Computed values

crystal, symmetry, system, method, remark, "vertical optical ionization energy, electron to the conduction band, initial charge state -2 [eV]"
rutile TiO2, P4_2/mnm, "Fe_Ti defect, net spin 5 μB at charge -1 and 4 μB at charge -2", DFT-r2SCAN, depends on the cell's size; such energies were too low in their lab check, 0.85